With DFT (PBE), we obtain for a (11-20) slab of As₅Ga₃In₂ in R3m (6.2 Å thick film) an electron affinity of 4.5 eV.

With DFT-LDA, we obtain for NiAs2 in Fm-3m a lowest optical phonon at the zone centre (negative if imaginary) of 172.4 cm⁻¹.

With PET-MAD-S 1.6+D3(BJ) (machine-learned potential), we obtain for OsRuAl4 in C2/m a volume of 14 Å³/atom.

With r2SCAN meta-GGA, we obtain for As₃In₄P in Cm a lattice constant a of 14.84 Å, a lattice constant b of 8.566 Å, a lattice constant c of 7.418 Å, a density of 5.343 g/cm³, a mean distance to the nearest neighbour of 2.600 Å and a β of the conventional cell of 109.5 °.

Calculations on a (11-20) slab of Cd₂Mg₂Se₃Te in P3m1 (11.0 Å thick film) with HSE06@PBE yield an ionization energy of 6.3 eV.

With DFT (PBEsol), we obtain for a (11-20) slab of CGe₄Si₃ in P3m1 (7.5 Å thick film) a density of states within about 0.2 eV of the Fermi level of 0.209 states/eV per atom.

Calculations on a neutral Ti vacancy (site 1 of 2) in HfZrTi2O8 in I-4 (24-atom cell, from the pure elements) with DFT (PBEsol) (remark: doubtful: it includes the strain energy of another functional's geometry) yield a formation energy of 15.3 eV.

Calculations on Te incorporated on the Se sublattice in PbSe in Cmcm (1 of 12 replaced) with DFT (PBEsol) (remark: doubtful: it includes the strain energy of another functional's geometry) yield a substitution energy of 0.4 eV.

Calculations on CoMnP in Pnma with DFT (PBEsol) yield a density of states within about 0.4 eV of the Fermi level of 0.529 states/eV per atom, a spin polarisation near the Fermi level of -16.63 % and a largest spin moment on one atom of 2.511 μB.

Calculations on a (110) slab of Sb₄Se₃Te₃ in P-1 (14.0 Å thick film) with DFT (PBEsol) yield a theoretical smallest direct gap of 0.355 eV.

Calculations on Sn incorporated on the P sublattice in AsIn₄P₃ in P-43m (1 of 12 replaced) with RPBE (remark: doubtful: it includes the strain energy of another functional's geometry) yield a substitution energy of 1.6 eV.

With r²SCAN+D3(BJ), we obtain for NbSe₄W in P-6m2 a lattice constant a of 3.377 Å and a lattice constant c of 12.92 Å.

With DFT (PBE), we obtain for a neutral Ba vacancy (site 1 of 2) in Ba2MnO3 in C2/c (24-atom cell) (remark: not the ground state) a mean outward shift of the defect site's first shell of neighbours of 0.243 Å and a largest shift of a host atom of 0.531 Å.

With DFT (PBE), we obtain for C₂TaTi in P4/mmm a lattice constant a of 3.123 Å, a lattice constant c of 4.400 Å, a density of 9.784 g/cm³, a mean distance to the nearest neighbour of 2.200 Å and a shortest distance between two atoms of 2.200 Å.

Calculations on Cu substituting for Si (next to 2 Co and 2 Ni) in CoNi2Si6 in Immm (1 in 24) with DFT (PBE) (remark: doubtful: it includes the strain energy of another functional's geometry) yield a substitution energy of 0.7 eV.

Calculations on a (110) slab of Heusler Ag₂LiSn (6.9 Å thick film) with DFT (PBE) yield a work function of 4.2 eV.

With GLLB-SC, we obtain for HfS₅SeSn₂ in Cm (remark: doubtful) a hole mass (harmonic mean over directions) of 0.588 m_e.

With DFT (PBE), we obtain for a neutral N-site vacancy (next to 3 In and 3 Sc) in InN₂Sc in C2/m (cell size N_atoms = 24) a mean outward shift of the defect site's first shell of neighbours of 0.033 Å and a largest shift of a host atom of 0.170 Å.

With DFT (PBE), we obtain for a (110) slab of CoNiSi₂ in Pmm2 (6.6 Å thick film) a density of states within about 0.2 eV of the Fermi level of 0.649 states/eV per atom, a spin polarisation near the Fermi level of -1.05 % and a largest spin moment on one atom of 0.075 μB.

Calculations on a (0001) film of LiHg3 (about 7 Å thick, with Zn for the outermost Hg) with DFT (PBEsol) yield a mean distance to the nearest neighbour of 2.773 Å, a height between the outermost atoms of 4.510 Å and a distance from a replaced site to the nearest atom of the rest of the film of 2.729 Å.

With MACE-MPA-0+D3(BJ) (machine-learned potential), we obtain for GeO₈SnZr₂ in I-42m (remark: doubtful: the cell and its end members may not have kept one structure) an energy of mixing from Zr3GeO8 and Sn3GeO8 in the I-42m structure of 17.58 meV/atom.

With DFT (PBE), we obtain for the (110) surface of CaSO4 in F-43m (6.0 Å film) an electron affinity of 2.3 eV.

With DFT (PBE), we obtain for MgHg4S5 in R3m a formation energy of -0.4 eV/atom.

With DFT-LDA, we obtain for Ga₂SeTe in R3m a formation energy of -0.4 eV/atom.